We ran LAK on r²SCAN geometries on an In atom (neighbours O at 2.06, 2.12, 2.18 and 2.27 Å; nearest metal Zn at 2.75 Å; 2.03 Å from the defect) with the most spin in its sphere at an O vacancy holding one H (charge 0; as H on metal; the missing O was bonded to 2 In and 2 Zn; nearest metals Zn at 1.9 Å, In at 2.0 Å, In at 2.0 Å, Zn at 2.3 Å and Zn at 3.1 Å) in non-crystalline In–Ga–Zn oxide with [In]:[Ga]:[Zn] = 5:1:6 (remark: a learned potential made the glass; it may ionize in a larger cell; this form is never the stable one in HSE06) and found that its s-like net spin within the atom's PAW radius is 0.083 electrons, its p contribution to the atom's net spin in its projector augmented-wave (PAW) sphere is 0.069 electrons and its d contribution to the atomic spin moment inside the PAW sphere is 0.007 electrons.
We ran HSE06 on r²SCAN geometries on an O atom (neighbours Ga at 1.91 Å (which has 4 O), In at 2.13 Å (3 O), In at 2.20 Å (5 O); 2.96 Å from the defect) at an O vacancy holding one H (charge 0; as H on metal; the missing O was bonded to 3 In and 1 Zn; nearest metals Zn at 1.8 Å, In at 2.2 Å, In at 2.4 Å, In at 2.4 Å and Ga at 3.7 Å) in amorphous InGaZnO4 (remark: a learned potential made the glass; it may ionize in a larger cell; this form is never the stable one in HSE06) and found that its s-like net spin within the atom's PAW radius is 0.006 electrons and its p contribution to the atom's net spin in its projector augmented-wave (PAW) sphere is 0.075 electrons.
When a Ga atom (neighbours O at 1.81, 1.89 and 1.89 Å; H at 1.83 Å; nearest metal Ga at 2.54 Å; 1.55 Å from the defect) at an O vacancy holding one H (charge 0; as H on metal; the missing O was bonded to 3 Ga; nearest metals Ga at 1.6 Å, Ga at 2.0 Å, Ga at 2.1 Å, Zn at 3.2 Å and Zn at 3.3 Å) in Ga-Zn-O in the amorphous phase (Ga:Zn at. ratio 1:1) is calculated with LAK on r²SCAN geometries (remark: a learned potential made the glass; it may ionize in a larger cell; this form is never the stable one in HSE06), the s-like net spin within the atom's PAW radius is 0.042 electrons, the p contribution to the atom's net spin in its projector augmented-wave (PAW) sphere is 0.050 electrons and the d contribution to the atomic spin moment inside the PAW sphere is 0.019 electrons.
When an In atom (neighbours O at 2.04, 2.06, 2.09 and 2.28 Å; nearest metal Zn at 3.19 Å; 1.94 Å from the defect) at an O vacancy with one H 2.3 Å away (charge 0; as H on metal; the missing O was bonded to 3 In; the metals nearest to the vacant site are In at 1.9 Å, In at 2.1 Å, In at 2.2 Å, In at 2.9 Å and In at 3.3 Å) in amorphous In-Zn oxide (In:Zn = 5:1) is calculated with r2SCAN meta-GGA (remark: a learned potential made the glass; it may ionize in a larger cell; this form is never the stable one in HSE06), the s-like net spin within the atom's PAW radius is 0.040 electrons, the p contribution to the atom's net spin in its projector augmented-wave (PAW) sphere is 0.034 electrons and the d contribution to the atomic spin moment inside the PAW sphere is 0.010 electrons.
We ran HSE06 on r²SCAN geometries on an In atom (neighbours O at 2.08, 2.09, 2.10, 2.14 and 2.20 Å; nearest metal In at 3.16 Å; 4.67 Å from the defect) at an O vacancy (charge +1; the missing O was bonded to 2 In and 1 Ga; nearest metals Ga at 1.7 Å, In at 2.3 Å, In at 2.4 Å, In at 3.1 Å and Ga at 3.5 Å) in In-Ga-O in the amorphous phase (In:Ga at. ratio 3:1) (remark: a learned potential made the glass; this form is never the stable one in HSE06) and found that its s-like net spin within the atom's PAW radius is 0.002 electrons, its p contribution to the atom's net spin in its projector augmented-wave (PAW) sphere is 0.001 electrons and its d contribution to the atomic spin moment inside the PAW sphere is 0.001 electrons.
We ran LAK on r²SCAN geometries on a Zn atom (neighbours O at 1.94, 1.95 and 2.04 Å; H at 1.71 Å; nearest metal Ga at 2.76 Å; 1.71 Å from the defect) at an O vacancy holding one H (charge 0; as H on metal; the missing O was bonded to 1 In and 2 Zn; nearest metals Zn at 1.8 Å, Zn at 1.9 Å, In at 2.5 Å, Zn at 2.8 Å and In at 3.0 Å) in non-crystalline In–Ga–Zn oxide with [In]:[Ga]:[Zn] = 1:1:4 (remark: a learned potential made the glass; this form is never the stable one in HSE06) and found that its s-like net spin within the atom's PAW radius is 0.003 electrons, its p contribution to the atom's net spin in its projector augmented-wave (PAW) sphere is 0.005 electrons and its d contribution to the atomic spin moment inside the PAW sphere is 0.007 electrons.
When an In atom (neighbours O at 2.14, 2.16, 2.20, 2.21, 2.26 and 2.27 Å; nearest metal In at 3.04 Å; 3.78 Å from the defect) at an O vacancy holding one H (charge 0; as H on metal; the missing O was bonded to 3 In; nearest metals In at 2.0 Å, In at 2.1 Å, In at 2.1 Å, Ga at 3.5 Å and In at 3.8 Å) in non-crystalline In–Ga–Zn oxide with [In]:[Ga]:[Zn] = 3:1:1 is calculated with HSE06 on r²SCAN geometries (remark: a learned potential made the glass; it may ionize in a larger cell; this form is never the stable one in HSE06), the s-like net spin within the atom's PAW radius is 0.004 electrons, the p contribution to the atom's net spin in its projector augmented-wave (PAW) sphere is 0.001 electrons and the d contribution to the atomic spin moment inside the PAW sphere is 0.001 electrons.
We ran LAK on r²SCAN geometries on a Zn atom (neighbours O at 1.97, 2.02, 2.03 and 2.03 Å; nearest metal Zn at 2.69 Å; 2.05 Å from the defect) at an O vacancy holding one H (charge 0; as H on metal; the missing O was bonded to 4 Zn; nearest metals Zn at 1.9 Å, Zn at 2.1 Å, Zn at 2.1 Å, Zn at 2.7 Å and Zn at 3.3 Å) in In-Zn-O in the amorphous phase (In:Zn at. ratio 1:3) (remark: a learned potential made the glass; the structure isn't a minimum in HSE06; it may ionize in a larger cell; this form is never the stable one in HSE06) and found that its s-like net spin within the atom's PAW radius is 0.004 electrons, its p contribution to the atom's net spin in its projector augmented-wave (PAW) sphere is 0.002 electrons and its d contribution to the atomic spin moment inside the PAW sphere is 0.001 electrons.
We ran r2SCAN meta-GGA on an In atom (neighbours O at 2.16, 2.18, 2.20, 2.20, 2.22 and 2.30 Å; nearest metal In at 3.18 Å; 5.02 Å from the defect) at an O vacancy with one H 3.6 Å away (charge 0; as H on metal; the missing O was bonded to 3 In and 1 Ga; the metals nearest to the vacant site are Zn at 1.7 Å, Ga at 1.8 Å, In at 2.5 Å, Zn at 2.9 Å and Zn at 3.5 Å) in non-crystalline In–Ga–Zn oxide with [In]:[Ga]:[Zn] = 3:1:2 (remark: a learned potential made the glass; this form is never the stable one in HSE06) and found that its s-like net spin within the atom's PAW radius is 0.006 electrons, its p contribution to the atom's net spin in its projector augmented-wave (PAW) sphere is 0.004 electrons and its d contribution to the atomic spin moment inside the PAW sphere is 0.001 electrons.
When an H atom (neighbours Ga at 1.63 Å (which has 3 O), In at 2.36 Å (5 O); nearest O at 2.60 and 2.65 Å) at an O vacancy holding one H (charge 0; as H on metal; the missing O was bonded to 1 In and 2 Ga; nearest metals Ga at 1.8 Å, Ga at 2.2 Å, In at 2.2 Å, Ga at 2.9 Å and Ga at 3.3 Å) in In-Ga-O in the amorphous phase (In:Ga at. ratio 1:5) is calculated with HSE06 on r²SCAN geometries (remark: a learned potential made the glass; it may ionize in a larger cell; this form is never the stable one in HSE06), the s-like net spin within the atom's PAW radius is 0.001 electrons.
We ran LAK on r²SCAN geometries on a Ga atom (neighbours O at 1.86, 1.86, 1.88 and 1.90 Å; nearest metal Ga at 2.90 Å; 3.8 Å from the defect) at an O vacancy (charge +1; the missing O was bonded to 2 Ga and 1 Zn; nearest metals Ga at 1.7 Å, Zn at 1.7 Å, Ga at 2.9 Å, Ga at 3.1 Å and Ga at 3.3 Å) in amorphous In-Ga-Zn oxide (In:Ga:Zn = 1:4:1) (remark: a learned potential made the glass; this form is never the stable one in HSE06) and found that its s-like net spin within the atom's PAW radius is 0.002 electrons, its p contribution to the atom's net spin in its projector augmented-wave (PAW) sphere is 0.001 electrons and its d contribution to the atomic spin moment inside the PAW sphere is 0.001 electrons.
When an H atom (neighbours Ga at 1.54 Å (which has 3 O), Ga at 2.08 Å (4 O); nearest O at 2.28 and 2.47 Å) at an O vacancy with one H 3.7 Å away (charge 0; as H on metal; the missing O was bonded to 3 Ga; the metals nearest to the vacant site are Ga at 1.7 Å, In at 2.2 Å, In at 2.3 Å, In at 3.0 Å and Ga at 3.4 Å) in In-Ga-O in the amorphous phase (In:Ga at. ratio 1:2) is calculated with LAK on r²SCAN geometries (remark: a learned potential made the glass; this form is never the stable one in HSE06), the s-like net spin within the atom's PAW radius is 0.003 electrons.